Calculated properties

When the gas-phase dissociative ionization e⁻ + Nb(tBu)F4 → Nb(tBu)F3 + F⁺ + 2 e⁻ is calculated with ωB97M-V//ωB97X-D3(BJ) (remark: not checked against measurements), the thermochemical threshold energy at 0 K is 22.72 eV.

We ran B2GP-PLYP-D3(BJ)//ωB97X-D3(BJ) on the electron-induced heterolysis Cr(CO)₅(PF₃) → Cr(CO)₅⁺ + PF₃⁻ in the gas phase (remark: not checked against measurements; the double hybrid and the other functionals disagree; a ground state's spin is unsure) and found that its thermochemical threshold energy at 0 K is 11.27 eV.

When the gas-phase dissociative electron attachment e⁻ + WCl5(NMe3) → WCl5⁻ + NMe3 is calculated with r2SCAN-D4//ωB97X-D3(BJ) (remark: not checked against measurements), the thermochemical threshold energy at 0 K is -2.13 eV.

When the gas-phase dissociative electron attachment e⁻ + SeH(NiPr2) → SeH + NiPr2⁻ is calculated with ωB97M-V//ωB97X-D3(BJ) (remark: not checked against measurements), the thermochemical threshold energy at 0 K is 1.16 eV.

When the gas-phase dissociative electron attachment e⁻ + Cu(acac)(thf) → Cu(acac)⁻ + THF (acac: acetylacetonato, thf: tetrahydrofuran) is calculated with ωB97M-V//ωB97X-D3(BJ) (remark: not checked against measurements), the thermochemical threshold energy at 0 K is 0.58 eV.

When the gas-phase dissociative ionization e⁻ + MnCp(CO)2(OH2) → MnCp(CO)(OH2) + CO⁺ + 2 e⁻ is calculated with r2SCAN-D4//ωB97X-D3(BJ) (remark: not checked against measurements; the double hybrid and the other functionals disagree; a ground state's spin is unsure), the thermochemical threshold energy at 0 K is 16.01 eV.

We ran ωB97M-V//ωB97X-D3(BJ) on the gas-phase ion-pair formation e⁻ + Ta(CH2SiMe3)Cl4 → TaCl4⁻ + CH2SiMe3⁺ (rearranged) + e⁻ (remark: not checked against measurements; a ground state's spin is unsure) and found that its thermochemical threshold energy at 0 K is 6.97 eV.

We ran CCSD(T)//ωB97X-D3(BJ) on the gas-phase ion-pair formation e⁻ + BH2(NMe2) → BH2⁻ + NMe2⁺ (rearranged) + e⁻ (remark: not checked against measurements; a ground state's spin is unsure) and found that its thermochemical threshold energy at 0 K is 11.15 eV.

We ran r2SCAN-D4//ωB97X-D3(BJ) on the gas-phase dissociative ionization e⁻ + CoCp(CO)(NCMe) → CoCp(NCMe)⁺ (rearranged) + CO + 2 e⁻ (NCMe: acetonitrile) (remark: not checked against measurements; a ground state's spin is unsure) and found that its thermochemical threshold energy at 0 K is 7.64 eV.

We ran CCSD(T)//ωB97X-D3(BJ) on the gas-phase dissociative electron attachment e⁻ + MoCpBr2 → MoCpBr + Br⁻ (remark: not checked against measurements) and found that its thermochemical threshold energy at 0 K is 0.05 eV.

We ran r2SCAN-D4//ωB97X-D3(BJ) on the gas-phase dissociative ionization e⁻ + BCl2(hfac) → BCl(hfac) + Cl⁺ + 2 e⁻ (hfac: hexafluoroacetylacetonato) (remark: not checked against measurements) and found that its thermochemical threshold energy at 0 K is 15.61 eV.

When the gas-phase dissociative ionization e⁻ + AlCl(NMe2)2 → AlCl(NMe2) + NMe2⁺ (rearranged) + 2 e⁻ is calculated with B2GP-PLYP-D3(BJ)//ωB97X-D3(BJ) (remark: not checked against measurements), the thermochemical threshold energy at 0 K is 9.62 eV.

When the gas-phase dissociative ionization e⁻ + YCl2(NHtBu) → YCl(NHtBu) + Cl⁺ + 2 e⁻ is calculated with r2SCAN-D4//ωB97X-D3(BJ) (remark: not checked against measurements), the thermochemical threshold energy at 0 K is 18.42 eV.

When Cl-atom loss on electron ionization of gaseous WCl₃Br₂ (products: WCl₂Br₂⁺ + Cl + 2 e⁻) is calculated with CCSD(T)//ωB97X-D3(BJ) (remark: not checked against measurements; some of this molecule's thresholds have a large triples correction), the thermochemical threshold energy at 0 K is 10.63 eV.

When the Cl-loss channel forming MoCl₃Br⁻ in DEA to gaseous MoCl₄Br is calculated with CCSD(T)//ωB97X-D3(BJ) (remark: not checked against measurements; a large triples correction), the thermochemical threshold energy at 0 K is -0.98 eV.

When the gas-phase ion-pair formation e⁻ + TiCl4(CO) → TiCl4⁻ + CO⁺ + e⁻ is calculated with CCSD(T)//ωB97X-D3(BJ) (remark: not checked against measurements; some of this molecule's thresholds have a large triples correction), the thermochemical threshold energy at 0 K is 11.26 eV.

When the gas-phase dissociative ionization e⁻ + LaCl2(OiPr) → LaCl(OiPr) + Cl⁺ + 2 e⁻ is calculated with CCSD(T)//ωB97X-D3(BJ) (remark: not checked against measurements), the thermochemical threshold energy at 0 K is 18.14 eV.

When the gas-phase dissociative ionization e⁻ + Ti(tBu)(OMe)3 → Ti(tBu)(OMe)2 + OCH3⁺ (rearranged) + 2 e⁻ is calculated with ωB97M-V//ωB97X-D3(BJ) (remark: not checked against measurements), the thermochemical threshold energy at 0 K is 11.52 eV.

When the gas-phase dissociative ionization e⁻ + Zr(OMe)3(OSiMe3) → Zr(OMe)2(OSiMe3)⁺ (rearranged) + OCH3 + 2 e⁻ is calculated with B2GP-PLYP-D3(BJ)//ωB97X-D3(BJ) (remark: not checked against measurements), the thermochemical threshold energy at 0 K is 10.54 eV.

We ran B2GP-PLYP-D3(BJ)//ωB97X-D3(BJ) on gas-phase dissociative electron capture by Mg(OH)[MeC(NMe)2] yielding Mg(OH)⁻ and neutral MeC(NMe)2 (Me-amd: N,N'-dimethylacetamidinato) (remark: not checked against measurements) and found that its thermochemical threshold energy at 0 K is 3.38 eV.

When the gas-phase dissociative ionization e⁻ + Mg(NEtMe)2 → Mg(NEtMe) + NEtMe⁺ (rearranged) + 2 e⁻ is calculated with r2SCAN-D4//ωB97X-D3(BJ) (remark: not checked against measurements), the thermochemical threshold energy at 0 K is 8.08 eV.

When the gas-phase dissociative electron attachment e⁻ + Co(EtCp)F → CoF + EtCp⁻ is calculated with B2GP-PLYP-D3(BJ)//ωB97X-D3(BJ) (remark: not checked against measurements; a ground state's spin is unsure), the thermochemical threshold energy at 0 K is 1.96 eV.

When the gas-phase ion-pair formation e⁻ + YCl3(NMe3) → YCl2(NMe3)⁺ + Cl⁻ + e⁻ is calculated with r2SCAN-D4//ωB97X-D3(BJ) (remark: not checked against measurements), the thermochemical threshold energy at 0 K is 7.48 eV.

We ran ωB97M-V//ωB97X-D3(BJ) on the gas-phase dissociative ionization e⁻ + GaMe2(NMe2) → GaMe2 + NMe2⁺ (rearranged) + 2 e⁻ (remark: not checked against measurements) and found that its thermochemical threshold energy at 0 K is 9.15 eV.